At the DFT (LDA) level, Ag5F3I2 in Immm (P = 1.5 GPa) shows a cell volume per atom of 17.6 A^3/atom.